rev-vdW-DF2 run on atomic I adsorbed on Al-terminated Al3Ta(110) precovered with 8.6 C per nm², 1.4 nm² cell (remark: the surface itself rearranges; the layer rearranges into a lower form than its reference; the layer has a lower arrangement that the search missed; may include a further rebuilding of the surface) finished: shortest bond from adsorbate I to surface Al = 2.70 Å